Calculated properties

We ran r2SCAN meta-GGA on an O atom (bonded to 1 In, 2 Ga and 1 Zn at 1.90 to 2.20 Å) in a-InGaZnO₄ (defect-free, melt-quenched sample 4) (remark: such values missed their lab check; a learned potential made the glass) and found that its nuclear quadrupole coupling constant C_Q of ¹⁷O is -2.45 MHz and its electric field gradient asymmetry parameter is 0.69.